First-principles data

r2SCAN+rVV10 run on trigonal Br1 I6 Nb3 S1 (#156) finished: mean electron effective mass = 1.40 electron masses
r2SCAN+rVV10 run on orthorhombic Ca1 Na1 Pa1 S4 (#74) finished: mean electron effective mass = 6.90 electron masses
r2SCAN+rVV10 run on BaSiP2 (C2/c) finished: mean electron effective mass = 0.41 electron masses
r2SCAN+rVV10 run on SrIF (P4/nmm) finished: mean electron effective mass = 0.61 electron masses
DFT-r2SCAN run on InPuO4(OH)2 (P-1) finished: mean electron effective mass = 8.80 electron masses
DFT-r2SCAN run on monoclinic Cd1 K2 O4 Zn2 (#12) finished: mean electron effective mass = 0.37 electron masses
r2SCAN+U+rVV10 run on Na2SrMnI6 (R3) finished: mean electron effective mass = 4.40 electron masses
DFT-r2SCAN run on triclinic Hf3 Lu4 O12 (#2) finished: mean electron effective mass = 1.40 electron masses
r2SCAN+U+rVV10 run on trigonal Br6 Co1 Mg2 (#162) finished: mean electron effective mass = 16.00 electron masses
r2SCAN+U run on MgCoCm2O6 (P21/c) finished: mean electron effective mass = 11.00 electron masses
r2SCAN+rVV10 run on P2Te2S9 (Cc) finished: mean electron effective mass = 2.60 electron masses
r2SCAN+rVV10 run on triclinic C10H18O10Sr (#2) finished: mean electron effective mass = 16.00 electron masses